Simulation summary

crystal & system & functional & remark & bond length S-O [Å] & bond length S-C [Å] & height above the adsorbate-free surface's top heavy atom [Å] \\
\hline
TiN(111) with a full NH adlayer extending the nitrogen sublattice & S atom (in CH3O3S, which has no bond to the surface; bonded to 3 O and C) of reacted MeSO3H (split into CH3O3S (with no bond to the surface) and H (on N)), coverage 1.08 per nm² & r²SCAN+rVV10 & an idealized termination; other products may be lower & 1.47 & 1.77 & 3.1 \\